{"compound": "PtNi₂Ge₄", "space_group": "R3̄m", "method": "HSE06", "incompressibility [GPa]": 143}
{"compound": "2H-NbSe2", "space_group": "P63/mmc", "method": "HSE06+D3(BJ)", "remark": "doubtful: a label or description may not fit the structure that was computed", "incompressibility [GPa]": 60, "expt.": "bulk modulus = 41 GPa"}
{"compound": "Ag₃Ge", "space_group": "Pmmn", "method": "PET-MAD-S 1.6 (machine-learned potential)", "incompressibility [GPa]": 95}
{"compound": "Cd4SnS5", "space_group": "R-3m", "method": "MACE-MPA-0 (machine-learned potential)", "incompressibility [GPa]": 68}